r2SCAN run on potassium metastannate (Pnma, no. 62) finished: net magnetic moment = 0.00 μB/atom
PBEsol run on NbHfB3 (Cmcm, no. 63) finished: net magnetic moment = 0.00 μB/atom
r2SCAN+rVV10 run on Bi3Pt2Ca3 (Cmcm, no. 63) finished: net magnetic moment = 0.00 μB/atom
HSE06+D3 run on BiSb3Te6 (R3m, no. 160) finished: net magnetic moment = 0.00 μB/atom
r2SCAN run on IrNi2Hf (P4/mmm, no. 123) finished: net magnetic moment = 0.13 μB/atom
r2SCAN run on HfScN2 (C2/m, no. 12) finished: net magnetic moment = 0.00 μB/atom
r2SCAN run on Sc3CoGe2 (Pnma) (remark: the magnetic order is undecided) finished: net magnetic moment = 0.04 μB/atom
r2SCAN run on Rh7Ca4Sb6 (Im-3m, no. 229) finished: net magnetic moment = 0.00 μB/atom
r2SCAN+rVV10 run on HfPdF6 (R-3, no. 148) finished: net magnetic moment = 0.00 μB/atom
r2SCAN run on Fe7Re2 (P-3m1, no. 164) finished: net magnetic moment = 1.83 μB/atom
r2SCAN run on Ru2BiYO7 (Imma, no. 74) finished: net magnetic moment = 0.00 μB/atom
r2SCAN+rVV10 run on CuSn2 (Fm-3m) finished: net magnetic moment = 0.00 μB/atom
r2SCAN run on Cu3Li2KAs2 (R-3m, no. 166) finished: net magnetic moment = 0.00 μB/atom
r2SCAN run on Re4PaY (P-3m1, no. 164) finished: net magnetic moment = 0.00 μB/atom
r2SCAN run on GaTa4Si (I422, no. 97) finished: net magnetic moment = 0.00 μB/atom
r2SCAN run on CrW3 (Fm-3m, no. 225) finished: net magnetic moment = 0.06 μB/atom
r2SCAN run on VAl10 (Fd-3m) finished: net magnetic moment = 0.00 μB/atom
r2SCAN run on Sn2Ru (I4/mcm, no. 140) finished: net magnetic moment = 0.00 μB/atom
r2SCAN run on LaLu15Zr16O56 (C2) finished: net magnetic moment = 0.00 μB/atom
r2SCAN+U run on Mn5Ba6O16 (Cmce, no. 64) finished: net magnetic moment = 0.00 μB/atom
r2SCAN run on TmPtIn (P-62m) (remark: 4f moments left out) finished: net magnetic moment = 0.00 μB/atom
r2SCAN run on MoSn3Ti16O40 (P1, no. 1) finished: net magnetic moment = 0.00 μB/atom
r2SCAN+rVV10 run on Ta3Mg5N8 (R-3m, no. 166) finished: net magnetic moment = 0.00 μB/atom
r2SCAN run on Al2EuSe4 (Cccm, no. 66) (remark: the magnetic order is undecided) finished: net magnetic moment = 1.00 μB/atom